{"compound": "the Al-rich antiphase boundary on (1 1 1) with displacement vector 1/2[1 0 0] in fluorite PtAl2", "method": "r2SCAN + Landauer transport", "remark": "this method missed its lab check on pure metals' clean boundaries", "AR [fΩ m²]": 0.592, "R̄ [%]": 35.5, "area-normalised Landauer conductance, G/A [×10¹⁵ S/m²]": 0.5990}
{"compound": "Σ53 (950)[001] symmetric tilt grain boundary in bcc W", "method": "PBEsol + spin-orbit coupling + Landauer transport", "remark": "the same calculation in r2SCAN missed its lab check", "AR [fΩ m²]": 1.44, "R̄ [%]": 53.2, "area-normalised Landauer conductance, G/A [×10¹⁵ S/m²]": 0.3684}
{"compound": "C11b WSi2 (-3 0 1)/(-5 -1 8) 50° asymmetric grain boundary", "method": "PBEsol + spin-orbit coupling + Landauer transport", "remark": "the same calculation in r2SCAN missed its lab check on pure metals' clean boundaries; a lower structure may exist; sensitive to the cell, as the crystal has few channels", "AR [fΩ m²]": 40.9, "mean electron reflectance with the (-3 0 1) grain as the incident side [%]": 84.6, "mean electron reflectance with the (-5 -1 8) grain as the incident side [%]": 86.8, "area-normalised Landauer conductance, G/A [×10¹⁵ S/m²]": 0.02097}
{"compound": "asymmetric 60° grain boundary (0 -1 3)/(3 -2 3) in D023 Al3Zr", "method": "LAK + Landauer transport", "remark": "the same calculation in r2SCAN missed its lab check on pure metals' clean boundaries; a form of nearly equal energy has another resistance", "AR [fΩ m²]": 2.34, "mean electron reflectance with the (0 -1 3) grain as the incident side [%]": 47.5, "mean electron reflectance with the (3 -2 3) grain as the incident side [%]": 51.0, "area-normalised Landauer conductance, G/A [×10¹⁵ S/m²]": 0.2111}
{"compound": "the fcc Cu(111) / about 15 Å of melt-quenched TaN / fcc Cu(111) junction", "system": "the lowest in energy of 3 small samples, listed from the bottom up, close-packed rows parallel, the two leads aligned", "method": "LAK + Landauer transport", "remark": "the same calculation in r2SCAN missed its lab check on sharp joins of pure metals; a learned potential made the glass", "AR [fΩ m²]": 6.71, "R̄ [%]": 88.2, "area-normalised Landauer conductance, G/A [×10¹⁵ S/m²]": 0.1314}
{"compound": "the Σ3 (22-1)/(001)[1-10] asymmetric tilt grain boundary in rock-salt TaC", "method": "LAK + Landauer transport", "remark": "the same calculation in r2SCAN missed its lab check on pure metals' clean boundaries", "AR [fΩ m²]": 1.89, "mean electron reflectance with the (22-1) grain as the incident side [%]": 69.0, "mean electron reflectance with the (001) grain as the incident side [%]": 63.0, "area-normalised Landauer conductance, G/A [×10¹⁵ S/m²]": 0.3494}
{"compound": "the Σ11 (441)/(-2-25)[1-10] asymmetric tilt grain boundary in fcc Cu", "method": "r2SCAN + Landauer transport", "remark": "this method missed its lab check; a lower structure may exist; may depend on the cell's size; the boundary changed form in its last relaxation", "AR [fΩ m²]": 0.163, "mean electron reflectance with the (441) grain as the incident side [%]": 16.9, "mean electron reflectance with the (-2-25) grain as the incident side [%]": 14.7, "area-normalised Landauer conductance, G/A [×10¹⁵ S/m²]": 0.9675}
{"compound": "planar defect with a translation vector near [0.62 -0.62 0.62] derived from the (1 2 1) anti-phase boundary of shift 1/2[1 -1 1] in OsAl with the CsCl structure", "method": "r2SCAN + Landauer transport", "remark": "this method missed its lab check on pure metals' clean boundaries; it slid to another displacement vector as it relaxed", "AR [fΩ m²]": 1.33, "R̄ [%]": 64.6, "area-normalised Landauer conductance, G/A [×10¹⁵ S/m²]": 0.4847}